{"formula": "Cs4AuCl3", "sg": "P4/mmm", "xc": "r2SCAN+rVV10", "incompressibility [GPa]": 20}
{"formula": "ordered BaZr0.75Ti0.25O3", "sg": "Im-3m", "xc": "r²SCAN", "incompressibility [GPa]": 167}
{"formula": "Ga3Ti5", "sg": "I4/mcm", "xc": "r²SCAN", "incompressibility [GPa]": 124}
{"formula": "Sr8MgMn15Sb16", "sg": "Cm", "xc": "r2SCAN+rVV10", "incompressibility [GPa]": 46}
{"formula": "Zr6Cr7", "sg": "C2/m", "xc": "r²SCAN", "incompressibility [GPa]": 82}
{"formula": "IrCsO4", "sg": "I41/a", "xc": "r²SCAN", "incompressibility [GPa]": 19}
{"formula": "Mg2InAsN4", "sg": "Pmn21", "xc": "r²SCAN", "incompressibility [GPa]": 143}
{"formula": "Ru7Ba2O18", "sg": "P-1", "xc": "r²SCAN", "incompressibility [GPa]": 134}
{"formula": "Hf2NaN3", "sg": "Cmcm", "xc": "r²SCAN", "incompressibility [GPa]": 133}
{"formula": "elpasolite FeNaRb2F6", "xc": "r2SCAN+U", "incompressibility [GPa]": 48}
{"formula": "TlZr4C3", "sg": "P63/mmc", "xc": "PBEsol", "incompressibility [GPa]": 163}
{"formula": "CrTiC2", "sg": "R-3m", "xc": "PBEsol", "incompressibility [GPa]": 311}
{"formula": "Ru3CoSc4", "sg": "I4/mmm", "xc": "r²SCAN", "incompressibility [GPa]": 131}
{"formula": "CdTl2Br8", "sg": "C2/m", "xc": "r2SCAN+rVV10", "incompressibility [GPa]": 16}
{"formula": "Ga2Cs2Sb2O7", "sg": "P-3m1", "xc": "r²SCAN", "incompressibility [GPa]": 45}
{"formula": "Zr5ScN6", "sg": "C2/m", "xc": "r²SCAN", "incompressibility [GPa]": 256}
{"formula": "BiTeS", "sg": "P21/c", "xc": "r2SCAN+rVV10", "incompressibility [GPa]": 29}
{"formula": "GaY3O6", "sg": "Cmc21", "xc": "r2SCAN+rVV10", "incompressibility [GPa]": 154}
{"formula": "Sc5SbS4", "sg": "Immm", "xc": "r²SCAN", "incompressibility [GPa]": 95}
{"formula": "Cu8Ga7SbO16", "sg": "C2/m", "xc": "PBEsol", "incompressibility [GPa]": 156}
{"formula": "BiTlF4", "sg": "P21/m", "xc": "r2SCAN+rVV10", "incompressibility [GPa]": 52}
{"formula": "Ni4Mg2C", "sg": "Fd-3m", "xc": "r²SCAN", "incompressibility [GPa]": 146}
{"formula": "CuBaSiTe3", "sg": "Pc", "xc": "r2SCAN+rVV10", "incompressibility [GPa]": 27}
{"formula": "Fe2Ba3O6", "sg": "I4/mmm", "xc": "r²SCAN", "incompressibility [GPa]": 103}